* tetragonal Ca3MgIn4 (110) surface (space group P4/mmm), film 13.1 angstroms in thickness: DFT-PBEsol (remark: doubtful: the cell's symmetry or starting geometry may have kept it from a lower structure) specific surface energy 0.6 J/m^2
* Y3Sc2 (space group R-3m), (11-20) surface, 5.1 Å film: DFT (LDA) (remark: doubtful: it includes the strain energy of another functional's geometry) specific surface energy 1.2 J/m^2
* orthorhombic BeHgZnS3 (100) surface (space group Imm2), film 3.7 angstroms in thickness: PET-OMAD-S (machine-learned potential) specific surface energy 0.3 J/m^2
* tetragonal MgHfZrZn (110) surface (space group P4mm), film 6.5 angstroms in thickness: r2SCAN+SOC specific surface energy 1.6 J/m^2
* monoclinic PbCd2Se3 (010) surface (space group C2/c), film 6.2 angstroms in thickness: DFT-r2SCAN specific surface energy 0.5 J/m^2
* marshite (cuprous iodide), (110)-oriented surface, film 6.3 angstroms in thickness: DFT-r2SCAN specific surface energy 0.1 J/m^2
* TiNb2C (space group P63/mmc), (10-10) surface, 10.6 Å film: DFT-r2SCAN specific surface energy 2.7 J/m^2
* orthorhombic potassium peroxide (110) surface (space group Cmce), film 9.6 angstroms in thickness: r2SCAN+D3(BJ)-ATM specific surface energy 0.5 J/m^2
* orthorhombic Cd3S2Te (010) surface (space group Imm2), film 6.4 angstroms in thickness: Stillinger-Weber (force field) specific surface energy 0.8 J/m^2
* monoclinic Au2Pd3Sn2 (001) surface (space group C2/m), film 13.0 angstroms in thickness: MACE-MPA-0 (machine-learned potential) specific surface energy 0.7 J/m^2
* tetragonal Hf4TiZn5 (101) surface (space group P4/mmm), film 9.5 angstroms in thickness: DFT (LDA) (remark: doubtful: it includes the strain energy of another functional's geometry) specific surface energy 2.6 J/m^2
* Mg3Ge2 (space group P43212), (101) surface, 9.9 Å film: DFT-HSE06 (remark: doubtful: it includes the strain energy of another functional's geometry) specific surface energy 0.7 J/m^2
* NiSe2 (space group I41/amd), (001) surface, 9.7 Å film: SOGGA (remark: doubtful: it includes the strain energy of another functional's geometry) specific surface energy 0.5 J/m^2
* monoclinic gold (100) surface (space group C2/m), film 8.9 angstroms in thickness: PET-OMat-S (machine-learned potential) specific surface energy 0.7 J/m^2; vs experimental value: Au (Fm-3m): mean surface energy 1.39 J/m² (polycrystal)
* tetragonal TaW6 (100) surface (space group I4/mmm), film 7.9 angstroms in thickness: HSE03 (remark: doubtful: it includes the strain energy of another functional's geometry) specific surface energy 4.4 J/m^2
* monoclinic IrTe5 (010) surface (space group C2/m), film 4.1 angstroms in thickness: DFT-PBEsol specific surface energy 0.4 J/m^2
* orthorhombic Cd3Zn2Se2Te3 (100) surface (space group Imm2), film 4.3 angstroms in thickness: DFT-HSE06 specific surface energy 0.2 J/m^2
* orthorhombic Cd2Zn3S4Se (100) surface (space group Imm2), film 3.9 angstroms in thickness: DFT-PBEsol specific surface energy 0.4 J/m^2
* KCaSbI6 (space group P312), (11-20) surface, 7.8 Å film: AM05 (remark: doubtful: it includes the strain energy of another functional's geometry) specific surface energy 0.1 J/m^2
* tetragonal SrPdNiSb2 (100) surface (space group P4/nmm), film 6.8 angstroms in thickness: SevenNet-l3i5 (machine-learned potential) specific surface energy 0.5 J/m^2
* orthorhombic cobalt phosphosulfide (010) surface (space group Pmn21), film 13.1 angstroms in thickness: DFT (LDA) (remark: doubtful: it includes the strain energy of another functional's geometry) specific surface energy 2.0 J/m^2
* rhombohedral FeCoNi3 (11-20) surface (space group R3m), film 6.1 angstroms in thickness: PET-OMat-S (machine-learned potential) specific surface energy 2.4 J/m^2
* Y2RuCo (space group Fm-3m), (110) surface, 11.8 Å film: DFT-HSE06 (remark: doubtful: it includes the strain energy of another functional's geometry) specific surface energy 0.6 J/m^2
* monoclinic Ti2Ru3Ni2Al3 (100) surface (space group C2/m), film 11.9 angstroms in thickness: DFT-HSE06 (remark: doubtful: it includes the strain energy of another functional's geometry) specific surface energy 2.5 J/m^2
* MgZnGa (space group C2/m), (010) surface, 8.5 Å film: DFT-HSE06 (remark: doubtful: it includes the strain energy of another functional's geometry) specific surface energy 0.8 J/m^2
* tetragonal Hf3Zn2 (110) surface (space group P4/mmm), film 9.1 angstroms in thickness: WC (remark: doubtful: it includes the strain energy of another functional's geometry) specific surface energy 2.1 J/m^2
* monoclinic WIr3Co2 (110) surface (space group C2/m), film 10.1 angstroms in thickness: DFT-PBEsol specific surface energy 3.3 J/m^2
* tetragonal SrSnS2F (100) surface (space group P4/nmm), film 7.8 angstroms in thickness: r2SCAN+SOC specific surface energy 0.4 J/m^2
* orthorhombic Nb2Pt3 (001) surface (space group Immm), film 7.1 angstroms in thickness: r2SCAN+SOC (remark: doubtful: it includes the strain energy of another functional's geometry) specific surface energy 2.6 J/m^2
* tetragonal manganese mononitride (110) surface (space group I4/m), film 10.5 angstroms in thickness: DFT-HSE06 (remark: doubtful: it includes the strain energy of another functional's geometry) specific surface energy 0.9 J/m^2
* orthorhombic Zr6Ru5Pd (001) surface (space group Immm), film 6.9 angstroms in thickness: DFT-PBEsol specific surface energy 2.2 J/m^2
* Zr2PdH2 (space group I4/mmm), (100) surface, 6.3 Å film: r2SCAN+D3(BJ)-ATM specific surface energy 2.0 J/m^2